Relaxed structures from a DFT study of Li on Ga's site at the threading edge (a-type) dislocation in GaN (P63mc)

They can include metastable forms and reference structures, such as a clean host or a free molecule. Learned potentials proposed many of the starting structures, and made any amorphous part.

The defect in the dipole's cell (Ga339LiN340), relaxed in r2SCAN:
680
Lattice="27.1075 0 -0.0001 1.6682 27.6389 -0.0003 0 0 10.3674" pbc="T T T"
Ga 19.454 0.173 0.001
Ga 16.079 0.304 0
Ga 12.681 0.51 0
Ga 9.292 0.686 -0.001
Ga 1.505 17.186 0
Ga 15.429 19.963 -0.001
Ga 12.339 20.097 -0.001
Ga 20.811 22.339 0
Ga 22.839 25.037 0.005
Ga 19.359 25.159 0.003
Ga 15.943 25.382 0
Ga 23.886 19.669 0.053
N 18.034 8.425 1.946
N 21.162 8.369 1.946
N 24.297 8.408 1.946
N 27.405 8.544 1.944
N 14.943 8.572 1.944
N 3.323 8.774 1.936
N 11.926 8.787 1.935
N 6.148 9.171 1.887
N 9.108 9.18 1.886
N 19.639 11.173 1.937
N 22.704 11.158 1.937
N 16.607 11.322 1.939
N 25.753 11.273 1.938
N 1.634 11.513 1.937
N 13.616 11.536 1.937
N 4.574 11.801 1.921
N 10.683 11.817 1.921
N 7.629 11.927 1.916
N 21.174 13.909 1.924
N 24.205 13.983 1.929
N 18.173 14.062 1.931
N 15.198 14.295 1.937
N 27.162 14.268 1.939
N 3.042 14.49 1.933
N 12.221 14.519 1.933
N 6.088 14.636 1.93
N 9.175 14.645 1.93
N 22.684 16.618 1.896
N 19.716 16.765 1.917
N 25.58 17.032 1.942
N 16.773 17.051 1.936
N 1.491 17.205 1.94
N 13.777 17.252 1.938
N 4.54 17.355 1.938
N 7.634 17.414 1.938
N 10.726 17.379 1.938
N 21.262 19.415 1.88
N 18.426 19.79 1.931
N 26.958 19.903 1.941
N 15.415 19.978 1.94
N 2.929 20.058 1.939
N 6.061 20.15 1.943
N 12.334 20.104 1.943
N 9.206 20.165 1.944
N 25.076 22.549 1.915
N 28.256 22.694 1.946
N 19.457 0.139 1.973
N 22.809 0.15 1.966
N 16.083 0.273 1.967
N 26.225 0.317 1.963
N 2.533 0.512 1.962
N 12.684 0.48 1.965
N 5.931 0.676 1.968
N 9.293 0.665 1.969
N 17.829 2.908 1.963
N 21.14 2.862 1.961
N 24.463 2.913 1.961
N 14.479 3.048 1.963
N 0.734 3.062 1.961
N 4.155 3.263 1.966
N 11.075 3.256 1.967
N 7.617 3.453 1.98
N 19.525 5.612 1.955
N 22.778 5.609 1.955
N 16.263 5.698 1.957
N 26.054 5.688 1.957
N 2.274 5.854 1.96
N 12.956 5.862 1.961
N 5.692 6.131 1.972
N 9.547 6.138 1.971
N 23.885 19.822 1.963
N 20.777 22.322 1.971
N 17.399 22.592 1.956
N 4.392 22.83 1.95
N 14.118 22.77 1.954
N 7.632 22.893 1.952
N 10.87 22.873 1.953
N 22.796 24.995 1.992
N 19.356 25.126 1.974
N 26.284 25.209 1.964
N 2.596 25.421 1.956
N 15.943 25.354 1.963
N 12.587 25.533 1.961
N 5.952 25.566 1.959
N 9.27 25.609 1.961
Ga 26.674 21.722 2.533
Ga 19.476 1.996 2.592
Ga 22.806 2.005 2.589
Ga 16.126 2.12 2.592
Ga 26.183 2.155 2.589
Ga 2.484 2.348 2.593
Ga 12.736 2.322 2.594
Ga 5.914 2.532 2.596
Ga 9.316 2.524 2.597
Ga 21.15 4.707 2.589
Ga 17.874 4.753 2.59
Ga 24.432 4.756 2.589
Ga 0.648 4.897 2.59
Ga 14.57 4.888 2.59
Ga 4.042 5.097 2.595
Ga 11.191 5.094 2.595
Ga 7.617 5.317 2.633
Ga 22.742 7.449 2.59
Ga 16.437 7.537 2.591
Ga 19.58 7.453 2.591
Ga 25.896 7.527 2.591
Ga 1.904 7.676 2.592
Ga 13.342 7.687 2.591
Ga 4.92 7.893 2.592
Ga 10.333 7.899 2.591
Ga 21.167 10.202 2.59
Ga 24.261 10.242 2.59
Ga 18.081 10.261 2.59
Ga 15.042 10.414 2.589
Ga 27.321 10.382 2.59
Ga 3.207 10.615 2.586
Ga 12.049 10.628 2.586
Ga 6.13 10.961 2.585
Ga 9.131 10.968 2.585
Ga 19.636 12.995 2.587
Ga 22.708 12.978 2.587
Ga 25.76 13.102 2.589
Ga 16.619 13.158 2.587
Ga 1.621 13.358 2.586
Ga 13.638 13.379 2.585
Ga 4.6 13.611 2.588
Ga 10.666 13.627 2.587
Ga 7.633 13.725 2.587
Ga 21.164 15.709 2.58
Ga 24.24 15.792 2.585
Ga 18.166 15.886 2.583
Ga 15.211 16.138 2.586
Ga 27.153 16.117 2.586
Ga 3.054 16.315 2.589
Ga 12.216 16.345 2.588
Ga 6.1 16.453 2.588
Ga 9.171 16.462 2.588
Ga 22.702 18.378 2.555
Ga 19.746 18.571 2.571
Ga 16.855 18.894 2.587
Ga 25.48 18.904 2.589
Ga 1.429 19.036 2.585
Ga 13.836 19.086 2.588
Ga 4.516 19.183 2.585
Ga 7.636 19.241 2.587
Ga 10.753 19.207 2.588
Ga 22.109 20.995 2.601
Ga 18.953 21.571 2.581
Ga 15.696 21.796 2.582
Ga 2.801 21.886 2.572
Ga 12.462 21.933 2.585
Ga 6.025 21.98 2.584
Ga 9.243 21.996 2.586
Ga 21.032 24.174 2.592
Ga 24.593 24.256 2.574
Ga 17.584 24.419 2.588
Ga 28.052 24.507 2.569
Ga 14.22 24.603 2.588
Ga 4.307 24.659 2.583
Ga 7.619 24.729 2.587
Ga 10.909 24.71 2.588
Ga 22.8 26.879 2.591
Ga 19.411 26.983 2.591
Ga 26.221 27.048 2.576
Ga 2.536 27.249 2.587
Ga 16.006 27.193 2.591
Ga 5.93 27.407 2.589
Ga 12.621 27.378 2.591
Ga 9.277 27.455 2.591
Ga 7.63 8.447 2.716
N 21.151 4.721 4.548
N 17.877 4.766 4.549
N 24.431 4.775 4.548
N 0.643 4.921 4.549
N 14.576 4.905 4.55
N 16.446 7.532 4.536
N 19.583 7.453 4.538
N 22.74 7.451 4.538
N 25.89 7.526 4.536
N 1.886 7.667 4.53
N 13.363 7.674 4.531
N 4.886 7.868 4.521
N 10.37 7.871 4.52
N 7.631 8.152 4.508
N 18.076 10.248 4.531
N 21.167 10.194 4.532
N 24.266 10.232 4.532
N 15.037 10.395 4.531
N 27.33 10.365 4.53
N 3.216 10.595 4.527
N 12.042 10.607 4.526
N 6.146 10.918 4.503
N 9.118 10.926 4.502
N 19.627 12.979 4.523
N 22.713 12.965 4.524
N 16.606 13.138 4.527
N 25.778 13.08 4.526
N 1.638 13.335 4.529
N 13.623 13.356 4.528
N 4.617 13.588 4.52
N 10.652 13.604 4.52
N 7.635 13.704 4.516
N 21.16 15.688 4.507
N 24.257 15.765 4.514
N 18.16 15.869 4.519
N 15.202 16.115 4.529
N 27.166 16.092 4.531
N 3.066 16.299 4.529
N 12.207 16.326 4.529
N 6.106 16.439 4.526
N 9.168 16.448 4.527
N 22.708 18.342 4.472
N 19.754 18.558 4.494
N 16.865 18.872 4.531
N 25.488 18.862 4.536
N 1.43 19.025 4.533
N 13.84 19.071 4.535
N 4.519 19.175 4.534
N 7.638 19.235 4.534
N 10.754 19.198 4.535
N 22.206 21.075 4.541
N 26.68 21.711 4.521
N 15.708 21.797 4.548
N 2.801 21.888 4.535
N 12.468 21.936 4.545
N 6.025 21.985 4.542
N 9.245 22.001 4.543
N 28.054 24.539 4.543
N 4.308 24.681 4.548
N 7.62 24.746 4.549
N 26.225 27.101 4.548
N 19.477 2.016 4.557
N 22.809 2.031 4.555
N 16.125 2.146 4.555
N 26.185 2.192 4.552
N 2.485 2.383 4.556
N 12.735 2.351 4.558
N 9.314 2.546 4.567
N 5.916 2.556 4.566
N 4.038 5.124 4.558
N 11.196 5.118 4.558
N 7.618 5.327 4.592
N 18.986 21.576 4.554
N 21.03 24.194 4.572
N 24.593 24.315 4.559
N 17.587 24.44 4.557
N 14.222 24.621 4.553
N 10.91 24.725 4.551
N 22.805 26.901 4.568
N 19.409 27.01 4.561
N 16.004 27.222 4.557
N 2.538 27.287 4.552
N 5.932 27.434 4.555
N 12.619 27.402 4.557
N 9.277 27.476 4.557
Ga 21.294 19.413 5.146
Ga 19.458 0.165 5.184
Ga 22.811 0.185 5.186
Ga 16.08 0.304 5.184
Ga 26.234 0.362 5.182
Ga 2.536 0.547 5.182
Ga 12.682 0.51 5.183
Ga 5.931 0.697 5.182
Ga 9.292 0.686 5.183
Ga 17.829 2.928 5.181
Ga 21.142 2.882 5.181
Ga 24.465 2.939 5.18
Ga 0.736 3.096 5.18
Ga 14.479 3.075 5.18
Ga 4.156 3.297 5.18
Ga 11.074 3.288 5.18
Ga 7.617 3.463 5.182
Ga 19.527 5.621 5.179
Ga 22.778 5.619 5.179
Ga 16.268 5.706 5.177
Ga 26.051 5.701 5.176
Ga 2.268 5.868 5.172
Ga 12.963 5.872 5.171
Ga 5.693 6.159 5.169
Ga 9.543 6.165 5.168
Ga 18.034 8.417 5.18
Ga 21.162 8.364 5.18
Ga 24.297 8.402 5.18
Ga 27.402 8.531 5.18
Ga 14.947 8.557 5.18
Ga 3.317 8.753 5.179
Ga 11.935 8.764 5.178
Ga 6.18 9.115 5.158
Ga 9.078 9.123 5.157
Ga 22.707 11.144 5.181
Ga 19.633 11.159 5.181
Ga 16.598 11.303 5.179
Ga 25.764 11.256 5.181
Ga 1.646 11.49 5.178
Ga 13.607 11.512 5.177
Ga 4.596 11.774 5.174
Ga 10.664 11.788 5.173
Ga 7.63 11.903 5.172
Ga 21.171 13.89 5.178
Ga 18.162 14.044 5.177
Ga 24.22 13.961 5.181
Ga 27.181 14.241 5.178
Ga 15.183 14.27 5.177
Ga 3.06 14.471 5.18
Ga 12.205 14.496 5.179
Ga 6.097 14.62 5.178
Ga 9.168 14.629 5.178
Ga 22.688 16.599 5.167
Ga 19.717 16.751 5.173
Ga 16.766 17.027 5.178
Ga 25.594 16.989 5.18
Ga 1.501 17.191 5.183
Ga 13.769 17.231 5.181
Ga 4.548 17.344 5.182
Ga 7.635 17.405 5.18
Ga 10.721 17.366 5.181
Ga 23.871 19.664 5.217
Ga 18.45 19.768 5.18
Ga 26.951 19.894 5.192
Ga 15.428 19.963 5.183
Ga 2.929 20.053 5.184
Ga 6.061 20.148 5.181
Ga 12.338 20.097 5.182
Ga 9.207 20.163 5.182
Ga 20.803 22.334 5.182
Ga 17.413 22.603 5.178
Ga 25.189 22.652 5.223
Ga 28.269 22.715 5.179
Ga 4.389 22.842 5.179
Ga 14.124 22.78 5.18
Ga 7.631 22.903 5.18
Ga 10.872 22.882 5.181
Ga 22.785 25.033 5.202
Ga 19.352 25.159 5.188
Ga 26.325 25.293 5.185
Ga 15.943 25.382 5.184
Ga 2.602 25.455 5.181
Ga 5.953 25.588 5.181
Ga 9.27 25.627 5.182
Ga 12.586 25.554 5.182
N 26.221 0.31 7.145
N 2.533 0.511 7.146
N 12.684 0.48 7.149
N 17.83 2.907 7.145
N 21.141 2.86 7.145
N 24.463 2.91 7.145
N 14.479 3.048 7.146
N 0.733 3.059 7.145
N 4.154 3.262 7.149
N 19.526 5.612 7.139
N 22.778 5.608 7.139
N 16.263 5.698 7.141
N 26.053 5.688 7.14
N 2.273 5.853 7.144
N 12.956 5.862 7.145
N 18.034 8.425 7.129
N 21.162 8.369 7.129
N 24.297 8.408 7.129
N 27.404 8.544 7.128
N 14.943 8.572 7.128
N 3.323 8.774 7.119
N 11.926 8.787 7.119
N 6.147 9.171 7.07
N 9.108 9.18 7.069
N 19.639 11.174 7.121
N 22.704 11.158 7.121
N 16.608 11.322 7.122
N 25.752 11.274 7.121
N 1.634 11.514 7.121
N 13.616 11.536 7.12
N 4.574 11.801 7.105
N 10.683 11.817 7.104
N 7.628 11.927 7.099
N 21.176 13.912 7.108
N 24.205 13.985 7.112
N 18.174 14.062 7.115
N 15.198 14.295 7.121
N 27.161 14.27 7.122
N 3.041 14.491 7.116
N 12.221 14.519 7.117
N 6.088 14.636 7.114
N 9.175 14.645 7.114
N 22.688 16.628 7.081
N 19.718 16.765 7.099
N 25.577 17.038 7.126
N 16.774 17.051 7.12
N 1.49 17.206 7.12
N 13.777 17.252 7.122
N 4.539 17.355 7.121
N 7.634 17.414 7.121
N 10.727 17.379 7.122
N 21.271 19.413 7.061
N 18.433 19.79 7.115
N 23.886 19.866 7.133
N 26.954 19.903 7.115
N 15.418 19.977 7.124
N 2.927 20.058 7.126
N 6.061 20.149 7.127
N 12.335 20.104 7.127
N 9.206 20.165 7.128
N 17.396 22.592 7.139
N 25.123 22.576 7.105
N 28.266 22.695 7.119
N 4.394 22.829 7.131
N 14.118 22.77 7.137
N 7.633 22.893 7.135
N 10.87 22.873 7.136
N 26.295 25.198 7.138
N 2.6 25.42 7.139
N 15.941 25.355 7.146
N 12.587 25.533 7.145
N 5.954 25.566 7.142
N 9.27 25.609 7.144
N 19.457 0.138 7.152
N 22.81 0.143 7.154
N 16.083 0.274 7.15
N 5.931 0.676 7.151
N 9.293 0.665 7.152
N 11.075 3.256 7.151
N 7.617 3.453 7.164
N 5.691 6.131 7.155
N 9.547 6.138 7.155
N 20.769 22.324 7.152
N 22.782 24.989 7.163
N 19.352 25.127 7.157
Ga 19.476 1.995 7.777
Ga 22.807 2.004 7.777
Ga 16.126 2.12 7.776
Ga 26.181 2.152 7.777
Ga 2.484 2.347 7.778
Ga 12.736 2.322 7.777
Ga 5.914 2.532 7.78
Ga 9.316 2.524 7.78
Ga 21.15 4.706 7.774
Ga 17.874 4.752 7.774
Ga 24.432 4.755 7.774
Ga 0.647 4.895 7.774
Ga 14.57 4.888 7.773
Ga 4.042 5.097 7.779
Ga 11.191 5.094 7.778
Ga 7.617 5.317 7.817
Ga 22.742 7.449 7.774
Ga 16.438 7.537 7.775
Ga 19.581 7.453 7.774
Ga 25.896 7.526 7.775
Ga 1.903 7.676 7.776
Ga 13.342 7.687 7.775
Ga 4.92 7.893 7.775
Ga 10.333 7.899 7.775
Ga 21.168 10.202 7.774
Ga 24.261 10.242 7.774
Ga 18.081 10.261 7.774
Ga 15.042 10.415 7.773
Ga 27.321 10.383 7.774
Ga 3.206 10.615 7.77
Ga 12.049 10.628 7.769
Ga 6.13 10.961 7.769
Ga 9.131 10.968 7.768
Ga 19.637 12.996 7.77
Ga 22.709 12.979 7.771
Ga 25.759 13.102 7.772
Ga 16.619 13.158 7.77
Ga 1.62 13.359 7.77
Ga 13.638 13.379 7.769
Ga 4.6 13.611 7.772
Ga 10.666 13.627 7.771
Ga 7.633 13.725 7.771
Ga 21.167 15.712 7.765
Ga 24.24 15.792 7.771
Ga 18.168 15.885 7.767
Ga 15.211 16.138 7.77
Ga 27.153 16.119 7.771
Ga 3.053 16.315 7.774
Ga 12.217 16.345 7.772
Ga 6.1 16.453 7.773
Ga 9.171 16.462 7.772
Ga 22.705 18.384 7.75
Ga 19.751 18.568 7.757
Ga 16.857 18.893 7.772
Ga 25.476 18.908 7.783
Ga 1.429 19.031 7.78
Ga 13.838 19.086 7.772
Ga 4.516 19.182 7.773
Ga 7.636 19.241 7.772
Ga 10.754 19.207 7.772
Ga 22.083 21.002 7.803
Ga 18.947 21.572 7.77
Ga 26.733 21.698 7.827
Ga 15.694 21.796 7.767
Ga 2.811 21.885 7.776
Ga 12.462 21.933 7.769
Ga 6.027 21.98 7.77
Ga 9.243 21.996 7.77
Ga 21.021 24.173 7.789
Ga 17.581 24.419 7.774
Ga 28.065 24.504 7.779
Ga 14.219 24.603 7.772
Ga 4.311 24.659 7.771
Ga 7.62 24.729 7.771
Ga 10.909 24.71 7.772
Ga 22.794 26.88 7.788
Ga 19.409 26.984 7.777
Ga 26.219 27.047 7.791
Ga 2.538 27.248 7.776
Ga 16.005 27.193 7.775
Ga 5.93 27.407 7.774
Ga 12.621 27.378 7.775
Ga 9.277 27.455 7.774
Ga 7.63 8.447 7.899
Ga 24.569 24.299 7.852
N 19.47 2.025 9.741
N 22.81 2.033 9.739
N 16.123 2.147 9.739
N 26.187 2.189 9.737
N 2.485 2.382 9.74
N 12.734 2.351 9.742
N 5.916 2.556 9.75
N 21.151 4.722 9.732
N 17.876 4.77 9.732
N 24.431 4.774 9.732
N 0.644 4.92 9.732
N 14.576 4.906 9.733
N 4.038 5.124 9.742
N 11.195 5.118 9.742
N 16.446 7.533 9.72
N 19.583 7.454 9.722
N 22.74 7.451 9.722
N 25.89 7.525 9.72
N 1.886 7.667 9.714
N 13.363 7.675 9.715
N 4.886 7.868 9.704
N 10.37 7.871 9.704
N 7.632 8.151 9.692
N 18.076 10.248 9.715
N 21.167 10.194 9.715
N 24.266 10.232 9.715
N 15.036 10.396 9.715
N 27.33 10.364 9.714
N 3.216 10.595 9.71
N 12.042 10.608 9.71
N 6.146 10.917 9.687
N 9.118 10.926 9.686
N 19.627 12.979 9.707
N 22.714 12.965 9.708
N 16.606 13.138 9.711
N 25.778 13.079 9.709
N 1.639 13.334 9.713
N 13.624 13.356 9.712
N 4.618 13.586 9.704
N 10.652 13.604 9.704
N 7.635 13.703 9.699
N 21.162 15.689 9.69
N 24.26 15.764 9.698
N 18.16 15.868 9.702
N 15.202 16.115 9.713
N 27.168 16.088 9.715
N 3.069 16.292 9.712
N 12.208 16.327 9.713
N 6.107 16.438 9.71
N 9.169 16.448 9.711
N 22.716 18.347 9.657
N 19.756 18.555 9.677
N 16.866 18.872 9.714
N 25.493 18.858 9.722
N 1.439 19.005 9.72
N 13.841 19.071 9.719
N 4.522 19.174 9.718
N 7.639 19.235 9.718
N 10.755 19.198 9.719
N 22.187 21.067 9.73
N 18.982 21.577 9.74
N 26.738 21.685 9.713
N 15.707 21.798 9.732
N 2.816 21.895 9.728
N 12.468 21.936 9.729
N 6.031 21.987 9.726
N 9.247 22.001 9.727
N 17.587 24.442 9.742
N 24.57 24.413 9.734
N 28.046 24.54 9.735
N 14.222 24.622 9.737
N 4.308 24.683 9.733
N 7.62 24.746 9.733
N 10.911 24.726 9.734
N 19.405 27.013 9.745
N 26.234 27.092 9.745
N 16.003 27.223 9.74
N 2.539 27.285 9.737
N 5.933 27.435 9.739
N 12.618 27.402 9.741
N 9.277 27.477 9.74
N 9.314 2.546 9.75
N 7.618 5.327 9.775
N 21.032 24.2 9.761
N 22.782 26.931 9.755
Ga 6.181 9.114 10.342
Ga 9.078 9.123 10.341
Ga 21.296 19.415 10.335
Li 25.007 22.552 10.313
Ga 28.216 22.693 10.35
Ga 22.813 0.176 10.36
Ga 26.227 0.35 10.365
Ga 2.534 0.544 10.366
Ga 5.931 0.697 10.366
Ga 17.827 2.932 10.365
Ga 21.141 2.881 10.364
Ga 24.466 2.937 10.363
Ga 0.735 3.093 10.363
Ga 14.478 3.075 10.364
Ga 4.155 3.296 10.364
Ga 11.074 3.288 10.364
Ga 7.617 3.463 10.366
Ga 19.527 5.621 10.362
Ga 22.778 5.619 10.362
Ga 16.267 5.707 10.36
Ga 26.051 5.7 10.36
Ga 2.268 5.867 10.355
Ga 12.962 5.872 10.355
Ga 5.693 6.159 10.352
Ga 9.543 6.165 10.351
Ga 18.034 8.417 10.364
Ga 21.163 8.364 10.364
Ga 24.297 8.402 10.364
Ga 27.403 8.531 10.364
Ga 14.947 8.557 10.364
Ga 3.317 8.753 10.362
Ga 11.935 8.764 10.362
Ga 22.708 11.144 10.365
Ga 19.634 11.159 10.364
Ga 16.598 11.303 10.363
Ga 25.764 11.255 10.365
Ga 1.647 11.489 10.361
Ga 13.607 11.512 10.361
Ga 4.596 11.772 10.358
Ga 10.665 11.788 10.357
Ga 7.63 11.903 10.355
Ga 21.172 13.891 10.362
Ga 18.162 14.043 10.361
Ga 24.221 13.961 10.365
Ga 27.181 14.24 10.361
Ga 15.183 14.27 10.361
Ga 3.061 14.467 10.363
Ga 12.205 14.496 10.362
Ga 6.097 14.62 10.362
Ga 9.168 14.629 10.361
Ga 22.692 16.601 10.35
Ga 19.718 16.751 10.358
Ga 16.767 17.027 10.362
Ga 25.598 16.993 10.364
Ga 13.769 17.231 10.365
Ga 4.548 17.344 10.364
Ga 7.635 17.406 10.364
Ga 10.721 17.366 10.365
Ga 18.452 19.769 10.364
Ga 26.959 19.926 10.363
Ga 2.925 20.057 10.361
Ga 6.061 20.149 10.364
Ga 9.207 20.163 10.365
Ga 17.413 22.603 10.362
Ga 4.389 22.842 10.363
Ga 14.124 22.78 10.364
Ga 7.633 22.904 10.364
Ga 10.873 22.883 10.365
Ga 26.243 25.221 10.356
Ga 2.586 25.446 10.362
Ga 5.951 25.588 10.364
Ga 9.27 25.627 10.365
Ga 12.586 25.554 10.366
